First-principles data

- a-SiO2 (4.1 OH/nm²), band of the rock of CH3 bonded to O (6 modes per cell) at the reacting site after the step O-H* + Si(nPr)(OMe)3 → O-Si(OMe)3* + C3H8, in-plane cell area of 1.5 nm²: r2SCAN+rVV10 (remark: not checked against measurements; one small patch, and a learned potential made the glass; the product may have lower forms) infrared intensity per cell for polarization perpendicular to the surface 30 km/mol